Task: estimate the HSEsol result for a complex of O at an interstitial site and a Be dopant on a Si site (O_i–Be_Si) in 4H-silicon carbide (lowest formation energy configuration for each q) (remark: its two charges lie on unlike sites or axes; not checked against measurements).
Answer: (-/2-) double acceptor level above the valence band 1.81 eV, pressure coefficient of the energy separation from the VBM up to the (-1/-2) level -3 meV/GPa and pressure coefficient of the energy separation from the (-1/-2) level up to the CBM 5 meV/GPa

Task: estimate the HISS result for a complex of a N dopant on an O site and a N dopant on an O site (N_O–N_O) in monoclinic hafnia [P2_1/c] (on O bonded to 3 Hf at 2.08 Å on average and O bonded to 3 Hf at 2.08 Å on average, magnetization 1 μB per cell at charge +3 and 2 μB per cell at charge +2, not the lowest-energy form at charge +3) (remark: it has rearranged away from the named sites; the spin is unsure; this method missed its lab check).
Answer: (3+/2+) triple donor level above the valence band 2.36 eV and (3+/2+) triple donor level below the conduction band 4.21 eV

Q: What does HSE give for a complex of a Mg dopant on an Al site and a Mg dopant on an Al site (Mg_Al–Mg_Al) in theta-aluminum oxide [C2/m] (lowest formation energy configuration for each q) (remark: the pair may not be bound; not checked against measurements)?
A: The (0/-) acceptor level above the valence band is 0.71 eV, the pressure coefficient of the energy separation from the VBM up to the (0/-1) level is -3 meV/GPa and the pressure coefficient of the energy separation from the (0/-1) level up to the CBM is 49 meV/GPa.

Task: estimate the DD-r2SCAN result for a complex of a W dopant on a Hf site and a La dopant on a Hf site (W_Hf–La_Hf) in HZO [Pc] (ordered alloy, lowest-energy configuration for each charge state) (remark: its two charges lie on unlike sites or axes; not checked against measurements).
Answer: (0/-) acceptor level above the valence band 3.99 eV, pressure coefficient of the energy separation from the VBM up to the (0/-1) level 15 meV/GPa and pressure coefficient of the energy separation from the (0/-1) level up to the CBM -1 meV/GPa

Q: What does DD-RSH-CAM give for W at an interstitial site (W_i) in tetragonal BTO [P4mm] (remark: the perfect host is probably unstable at 0 K; a lower state may be missing; not converged with the cell's size; spin-orbit coupling matters here, and is left out; less sure for a partly filled d or f shell; the guest may have taken a host atom's site; this method missed its lab check)?
A: The (2+/0) transition level above the valence band is 3.76 eV and the (2+/0) transition level below the conduction band is 0.56 eV.

Task: estimate the HISS result for a complex of the N self-interstitial and an In dopant on a Ga site (N_i–In_Ga) in hexagonal gallium nitride (net spin moment: 1 μB for charge 0, 0 μB for charge -1) (remark: the pair isn't bound at some charges; this method missed its lab check).
Answer: (0/-) acceptor level above the valence band 3.07 eV and (0/-) acceptor level below the conduction band 0.98 eV

Q: What does HSE give for Ti on Al's site in MgAl2O4 spinel [Fd-3m] (remark: less sure for a partly filled d or f shell; the host's gap may be too narrow; this method missed its lab check)?
A: The (+/0) donor level above the valence band is 3.97 eV, the (+/0) donor level below the conduction band is 3.21 eV, the (0/-) acceptor level above the valence band is 6.19 eV and the (0/-) acceptor level below the conduction band is 0.99 eV.

Task: estimate the dielectric-dependent range-separated hybrid r2SCAN result for Ni substitution at W paired with a neighbouring H adatom, free-standing 2D 2H-WSe2 (remark: such values missed their lab check).
Answer: (-/2-) double acceptor level above the valence band 2.61 eV, (-/2-) double acceptor level below the conduction band -0.03 eV and (-1/-2) charge transition level relative to the vacuum level -3.16 eV

Q: What does DD-r2SCAN give for C on Ge's site next to P on Ge's site in diamond-cubic Ge [Fd-3m] (net spin 1 μB at charge 0 and 0 μB at charge -1) (remark: the pair isn't bound at some charges)?
A: The (0/-) acceptor level above the valence band is 0.56 eV and the (0/-) acceptor level below the conduction band is 0.14 eV.

Task: estimate the DD-RSH-CAM + a hydrogenic model with r2SCAN's band mass result for Li at an interstitial site (Li_i) in monoclinic BiSbTe3 [P2/m] (alloy with an ordered atomic arrangement) (remark: an unsure finite-size correction; a lower state may be missing; spin-orbit coupling matters here, and is left out; this method missed its lab check).
Answer: (+/0) donor level above the valence band 0.47 eV and (+/0) donor level below the conduction band 0.00 eV

Task: estimate the r²SCAN result for a complex of Cu at an interstitial site and a C dopant on an O site (Cu_i–C_O) in α-quartz silica (N↑ − N↓ equivalent to 1 μB at q = 0 and 0 μB at q = -1, higher-lying local minimum at q = 0) (remark: this method missed its lab check).
Answer: (0/-) acceptor level above the valence band 3.58 eV and (0/-) acceptor level below the conduction band 3.03 eV

Task: estimate the DD-r2SCAN result for Na on Ga's site in beta-Ga2O3 [C2/m] (on the Ga site with 6 O neighbours at a mean 2.00 Å, net spin 0 μB at charge 0 and 1 μB at charge -1).
Answer: (0/-) acceptor level above the valence band 1.70 eV and (0/-) acceptor level below the conduction band 3.84 eV

Q: What does r²SCAN give for a complex of a missing O atom and a Hf dopant on an Al site (v_O–Hf_Al) in rhombohedral LAO (lowest formation energy configuration for each q) (remark: not checked against measurements)?
A: The (+/0) donor level above the valence band is 4.16 eV.

Q: What does DD-r2SCAN give for a complex of Te at a substitutional site and Bi at a substitutional site (Te_Si–Bi_Si) in silicon-I (lowest formation energy configuration for each q)?
A: The (+/0) donor level above the valence band is 0.95 eV, the pressure coefficient of the energy separation from the VBM up to the (+1/0) level is -10 meV/GPa and the pressure coefficient of the energy separation from the (+1/0) level up to the CBM is -7 meV/GPa.

Task: estimate the r²SCAN result for F on O's site next to Y on Ge's site in alpha-quartz GeO2 [P3121] (in its lowest form at each charge) (remark: not checked against measurements).
Answer: (0/2-) transition level above the valence band 4.14 eV, pressure coefficient of the energy separation from the VBM up to the (0/-2) level 17 meV/GPa and pressure coefficient of the energy separation from the (0/-2) level up to the CBM 25 meV/GPa

Task: estimate the DD-r2SCAN result for Ag on In's site in bixbyite In2O3 [Ia-3] (on the In site with 6 O neighbours at a mean 2.19 Å, net spin 0 μB at charge 0 and 1 μB at charge -1).
Answer: (0/-) acceptor level above the valence band 2.23 eV and (0/-) acceptor level below the conduction band 1.29 eV

Q: What does DD-r2SCAN give for a Sn dopant on a Hf site (Sn_Hf) in zircon-type hafnium silicate (net spin moment: 0 μB for charge 0, 1 μB for charge -1) (remark: one charge is never the lowest (negative U))?
A: The (0/-) acceptor level above the valence band is 6.08 eV and the (0/-) acceptor level below the conduction band is 2.50 eV.

Task: estimate the DD-r2SCAN result for a complex of a missing Si atom and a P dopant on a Si site (v_Si–P_Si) in zinc-blende SiGe (atomically ordered alloy, net magnetization 0 μB/cell (q = +1), 1 μB/cell (q = 0)) (remark: the same atoms are lower as another defect; the spin is unsure).
Answer: (+/0) donor level above the valence band 0.09 eV and (+/0) donor level below the conduction band 1.01 eV

Q: What does HSE give for a Ca dopant on a Be site (Ca_Be) in bromellite (beryllium oxide) (remark: the carriers may be the host's own; the host's gap may be too narrow)?
A: The (+/0) donor level above the valence band is 0.21 eV, the (+/0) donor level below the conduction band is 9.36 eV, the (0/2-) transition level above the valence band is 8.88 eV and the (0/2-) transition level below the conduction band is 0.68 eV.

Q: What does r2SCAN+rVV10 on r2SCAN geometries give for an extra Fe atom in amorphous Si3N4 (mean over cells' lowest sites) (remark: not checked against measurements; a learned potential made the glass; the guest binds to a flaw of the glass in some cells)?
A: The (2+/+) double donor level above the valence band is 1.27 eV.

Task: estimate the r2SCAN with HSE06 band edges result for interstitial F in Aurivillius-phase SrBi2Ta2O9 [Cmc21] (remark: a lower state may be missing; the host's gap is unsure; the carriers probably lie mostly on the host's atoms; the guest may have taken a host atom's site).
Answer: (4+/3+) transition level above the valence band 0.98 eV, (4+/3+) transition level below the conduction band 2.79 eV, (3+/+) transition level above the valence band 0.99 eV, (3+/+) transition level below the conduction band 2.78 eV, (+/-) transition level above the valence band 1.58 eV and (+/-) transition level below the conduction band 2.19 eV

Task: estimate the r2SCAN with HSE06 band edges result for a C dopant on a Se site (C_Se) in cubic magnesium zinc selenide (MgZn7Se8) [F-43m] (ordered alloy, 16e site, first shell of 3 Zn and 1 Mg atoms, mean neighbour distance 2.47 Å) (remark: a charge may not be stable; the host's gap may be too narrow).
Answer: (2+/+) double donor level above the valence band 0.17 eV and (2+/+) double donor level below the conduction band 2.33 eV

Q: What does DD-r2SCAN give for Te on As's site next to a vacancy of Al in zinc-blende AlAs [F-43m] (in its lowest form at each charge) (remark: not checked against measurements)?
A: The (-/2-) double acceptor level above the valence band is 1.20 eV, the pressure coefficient of the energy separation from the VBM up to the (-1/-2) level is -7 meV/GPa and the pressure coefficient of the energy separation from the (-1/-2) level up to the CBM is -11 meV/GPa.

Task: estimate the PBEsol on r2SCAN geometries result for interstitial W in a-SiN:H with 20 at.% H (averaged over the lowest-energy site in each cell) (remark: not checked against measurements; the glass is a bond-switching model; this method may prefer other sites; the guest binds to a flaw of the glass in some cells; inside a band).
Answer: (4+/2+) transition level above the valence band -0.22 eV

Task: estimate the DD-r2SCAN result for a complex of O at an interstitial site and a Hf dopant on a Si site (O_i–Hf_Si) in beta-silicon nitride (N↑ − N↓ equivalent to 1 μB at q = -1 and 0 μB at q = -2, higher-lying local minimum at q = -1) (remark: one charge is never the lowest (negative U)).
Answer: (-/2-) double acceptor level above the valence band 2.52 eV and (-/2-) double acceptor level below the conduction band 4.44 eV

Task: estimate the HSE result for a Ca dopant on a B site (Ca_B) in zinc-blende boron phosphide [F-43m] (remark: not converged with the cell's size; not checked against measurements).
Answer: (+/0) donor level above the valence band 0.86 eV and (+/0) donor level below the conduction band 1.10 eV

Task: estimate the r2SCAN with HSE06 band edges result for a Bi dopant on a Sc site (Bi_Sc) in monoclinic scandium aluminum nitride (ScAl7N8) [Cm] (alloy with an ordered atomic arrangement) (remark: spin-orbit coupling matters here, and is left out; the host's gap may be too narrow).
Answer: (2+/+) double donor level above the valence band 2.17 eV, (2+/+) double donor level below the conduction band 3.17 eV, (+/0) donor level above the valence band 2.93 eV, (+/0) donor level below the conduction band 2.41 eV, (0/-) acceptor level above the valence band 4.95 eV and (0/-) acceptor level below the conduction band 0.39 eV

Task: estimate the r²SCAN result for an Os dopant on a Ga site (Os_Ga) in zinc-blende gallium arsenide [F-43m] (lowest formation energy configuration for each q) (remark: the spin is unsure; one charge would lose its carrier to a band).
Answer: (0/-) acceptor level above the valence band 1.04 eV, pressure coefficient of the energy separation from the VBM up to the (0/-1) level 8 meV/GPa and pressure coefficient of the energy separation from the (0/-1) level up to the CBM 102 meV/GPa

Task: estimate the DD-RSH-CAM result for a Ge dopant on a Se site (Ge_Se) in paraguanajuatite (bismuth(III) selenide) (at the 6c position, 3 × Bi at ⟨d⟩ = 2.85 Å) (remark: spin-orbit coupling matters here, and is left out; a less sure level; may be too deep; this method missed its lab check).
Answer: (4+/3+) transition level above the valence band 0.48 eV and (4+/3+) transition level below the conduction band 0.27 eV

Task: estimate the HSE result for Mn at an interstitial site (Mn_i) in cubic gallium aluminum arsenide (Ga7AlAs8) [F-43m] (alloy with an ordered atomic arrangement) (remark: a lower state may be missing; spin-orbit coupling matters here, and is left out; less sure for a partly filled d or f shell; this method missed its lab check).
Answer: (2+/+) double donor level above the valence band 1.12 eV and (2+/+) double donor level below the conduction band 0.36 eV

Q: What does G0W0@r2SCAN + r2SCAN relaxation energies give for Ni at an interstitial site (Ni_i) in cubic indium aluminum phosphide (InAl3P4) [P-43m] (alloy with an ordered atomic arrangement) (remark: a lower state may be missing; less sure for a partly filled d or f shell; the host's gap may be too narrow; not converged with the cell's size; not checked against measurements)?
A: The (+/0) donor level above the valence band is 1.04 eV.

Task: estimate the DD-RSH-CAM + a hydrogenic model with r2SCAN's band mass result for interstitial Si in rock-salt PbSe [Fm-3m] (remark: a lower state may be missing; spin-orbit coupling matters here, and is left out; this method missed its lab check).
Answer: (2+/+) double donor level above the valence band 0.54 eV, (2+/+) double donor level below the conduction band 0.00 eV, (+/0) donor level above the valence band 0.54 eV and (+/0) donor level below the conduction band 0.00 eV